DFT results

Sc3Ni4Ge2Si2 in Immm
functional: r²SCAN
4p-projected electron count per Ge site in the occupied bands: 3.3
barycentre of the filled part of the Ge 4p band referenced to the Fermi energy: -3.67 eV
3p-projected electron count per Si site in the occupied bands: 3.2
barycentre of the filled part of the Si 3p band referenced to the Fermi energy: -3.11 eV

K2PtI2Br4 in I4/mmm
functional: r2SCAN+rVV10
4p-projected electron count per Br site in the occupied bands: 5.4
DOS-weighted average of E − E_VBM over occupied Br 4p states: -2.03 eV

In4GaSn in C2/m
functional: r²SCAN
4p-projected electron count per Ga site in the occupied bands: 2.0
barycentre of the filled part of the Ga 4p band referenced to the Fermi energy: -3.69 eV
5s-projected electron count per Sn site in the occupied bands: 1.5
barycentre of the filled part of the Sn 5s band referenced to the Fermi energy: -6.80 eV
5p-projected electron count per Sn site in the occupied bands: 2.4
barycentre of the filled part of the Sn 5p band referenced to the Fermi energy: -2.90 eV

La4Zn3Si5 in P-6m2
functional: r²SCAN
5d-projected electron count per La site in the occupied bands: 2.4
barycentre of the filled part of the La 5d band referenced to the Fermi energy: -2.09 eV
4f-projected electron count per La site in the occupied bands: 0.1
barycentre of the filled part of the La 4f band referenced to the Fermi energy: -1.73 eV
3d-projected electron count per Zn site in the occupied bands: 9.9
barycentre of the filled part of the Zn 3d band referenced to the Fermi energy: -7.49 eV

SrMg8Ga4 in I4/mmm
functional: r²SCAN
4s-projected electron count per Ga site in the occupied bands: 1.5
barycentre of the filled part of the Ga 4s band referenced to the Fermi energy: -6.21 eV
4p-projected electron count per Ga site in the occupied bands: 3.3
barycentre of the filled part of the Ga 4p band referenced to the Fermi energy: -2.77 eV

HfV3Ga2N2 in P3m1
functional: r²SCAN
4p-projected electron count per Ga site in the occupied bands: 2.3
barycentre of the filled part of the Ga 4p band referenced to the Fermi energy: -3.26 eV
2p-projected electron count per N site in the occupied bands: 4.1
barycentre of the filled part of the N 2p band referenced to the Fermi energy: -6.18 eV

C6H18CoHgN4S5Sb2 in P-1
functional: r2SCAN+rVV10
2p-projected electron count per N site in the occupied bands: 3.9
DOS-weighted average of E − E_VBM over occupied N 2p states: -6.23 eV
1s-projected electron count per H site in the occupied bands: 0.6
DOS-weighted average of E − E_VBM over occupied H 1s states: -6.62 eV
5d-projected electron count per Hg site in the occupied bands: 9.9
DOS-weighted average of E − E_VBM over occupied Hg 5d states: -6.40 eV

Rb4BiPa3O12 in Im-3m
functional: r²SCAN
4p-projected electron count per Rb site in the occupied bands: 5.9
DOS-weighted average of E − E_VBM over occupied Rb 4p states: -8.60 eV
6s-projected electron count per Bi site in the occupied bands: 1.1
DOS-weighted average of E − E_VBM over occupied Bi 6s states: -8.26 eV
6p-projected electron count per Bi site in the occupied bands: 1.1
DOS-weighted average of E − E_VBM over occupied Bi 6p states: -3.48 eV